Calculated properties

crystal, case, functional, remark, result
unsupported (110) nanosheet comprising 8 cationic layers of m-ZrO₂ (P21/c), NH₃ uptake: 1 per 39 Å² per face, one-shot HSE06 on r²SCAN+rVV10 orbitals and geometries, not checked against measurements; sensitive to the arrangement of H; the k-mesh can miss a band edge, ionisation energy (mean of both faces) 5.59 eV; electron affinity (mean of both faces) 0.50 eV; calculated band gap (counting any surface states) 5.09 eV
"freestanding Hf₀.₅Zr₀.₅O₂ membrane with (100) faces and 2 cation layers, derived from the polar oIII polymorph (Pca2_1)", "[001] polar axis, Hf and Zr on alternating atomic planes, pristine surfaces identified by the unrelaxed slab's polarization", HSE06 on r²SCAN+rVV10 geometries, "not checked against measurements; the film left that phase as it relaxed, and what it became depends on the search; the k-mesh can miss a band edge", ionisation energy (polarization's positive face) 8.31 eV; ionisation energy (polarization's negative face) 8.31 eV; electron affinity (polarization's positive face) 2.86 eV; electron affinity (polarization's negative face) 2.87 eV; calculated band gap (counting any surface states) 5.45 eV
a free-standing (111) film of 8 cation layers cut from polar orthorhombic (Pca21) HfO2, "polar axis c, with 4 H2O taken up on each face and 1 × (H⁺ taken off on the positive face and H⁺ added on the negative face) per 45 Å² cell", one-shot HSE06 on r²SCAN+rVV10 orbitals and geometries, not checked against measurements; some molecules are loosely bound and turn easily; sensitive to the arrangement of H; the k-mesh can miss a band edge, ionisation energy (polarization's positive face) 6.94 eV; ionisation energy (polarization's negative face) 5.75 eV